First-principles data

## magnesium-doped BeO, hexagonal BN-like polymorph with planarity enforced, 41.7% cation-site doping, zero pressure, one Be28Mg20O48 SQS
r2SCAN results
remark: the same calculation in HSE06 missed its lab check
computed band gap (counting any defect levels): 4.9 eV

## bixbyite In2O3, indium-site zinc next to an interstitial fluorine atom, charge -1, spin 1/2, on the In site with 6 O at a mean 2.18 Å, about C1 symmetry, nucleus: In with 6 O at 2.11 to 2.24 Å, 3.53 Å from the atom with the most spin
PBEsol on HSE06 geometries results
quadrupole coupling eQVzz/h of ¹¹⁵In: 120 MHz
net spin on the atom (in its Voronoi cell): -0.001 electrons

## the reaction Ti(C6H6)2* → Ti(C6H6)* + C6H6* on Si-terminated C49-TiSi2(021) (axes a < c < b)
r2SCAN+rVV10//rev-vdW-DF2 results
remark: the same calculation in rev-vdW-DF2 missed its lab check; the path may rise further; only an estimate, as no saddle converged
activation barrier from the adsorbed reactant: 0.14 eV
energy of the transition state relative to the gas-phase reactant: -0.84 eV

## CO adsorbed on bare α-Al2O3(1-102), coverage 0.82 per nm², intact
HSE06-D3//r2SCAN+rVV10 results
adsorption energy (negative if bound): -0.69 eV

## reaction Co(iPr-dad)2(g) + 4 SiH3Cl(g) → CoSi2(s) + 2 CH3CCH(g) + 2 SiCl2(g) + 3 C2H4(g) + 4 HCN(g) + 10 H2(g), iPr-dad: 1,4-diisopropyl-1,4-diazabutadiene
ωB97M(2) with measured sublimation enthalpies and rev-vdW-DF2's formation energy of the solid results
remark: the same calculation in ωB97M-V missed its lab check
reaction enthalpy at 298 K: 12.57 eV

## fragmentation of surface-bound AlH(CH3)2 into surface-bound AlH(CH3) and CH3 on Al3Sc(111) with Al/Sc termination and a pre-existing Sc adlayer of 10.3 atoms nm⁻², simulation cell of 1.16 nm² in the surface plane
harmonic transition-state theory on optB88-vdW//rev-vdW-DF2 results
remark: the same calculation in rev-vdW-DF2 missed its lab check on clean surfaces' barriers; the program warned about an electronic state; it may split as it lands; further bonds break past the saddle
log10 of the forward rate constant in s⁻¹ (200 °C): 12.1
log10 of the forward rate constant in s⁻¹ (300 °C): 12.3
log10 of the forward rate constant in s⁻¹ (400 °C): 12.5

## cleavage of the Al–EtCp bond in adsorbed Al(CH3CH(CH2)CH3)2(EtCp) to give Al(CH3CH(CH2)CH3)2* + EtCp* on Ni2Al3(10-11), Al-terminated
rev-vdW-DF2 results
remark: this method missed its lab check; an adsorbate's ring lies on the surface, and has nearly left its metal
activation barrier from the adsorbed reactant: 0.14 eV

## a-In-Zn-O (cation ratio In:Zn = 5:1), O atom (bonded to 2 In and 1 Zn; to 3 In and 1 Zn without the defect; 3.52 Å from the defect) at interstitial H (charge +1; as a hydroxyl; nearest metals Zn at 2.4 Å, In at 2.6 Å, In at 2.7 Å, In at 3.0 Å and In at 3.1 Å)
r2SCAN results
remark: not checked against measurements; a learned potential made the glass; without the cell's charged background, about 0.2 eV higher per unit of positive charge; with the core hole its sign may differ
initial-state O 1s binding-energy shift (relative to its element's mean in the defect-free film): -0.10 eV
initial-state O 1s binding-energy shift (relative to the same atom without the defect): 0.06 eV